DFT results

* bare NiSi(010), in the setting Pnma, whose b is the shortest axis, surface Ni atom (bonded to 4 Si, and to Cl and Mo of the adsorbate; 0.3 Å above the adsorbate-free surface's top heavy atom) beside intact adsorbed MoOCl4, coverage 0.89 per nm²: r²SCAN ΔSCF on r²SCAN+rVV10 geometries (remark: its lab check passed, but had no case like this; the thin slab distorts; the surface is metastable, as it has a lower form; at best metastable, as a reacted form is lower) Ni 2p3/2 relative binding energy (substrate line set to zero) -0.76 eV, Ni 2p3/2 XPS shift due to initial-state effects, measured from the substrate's own peak -0.69 eV, relaxation contribution to the Ni 2p3/2 chemical shift with respect to the substrate peak -0.07 eV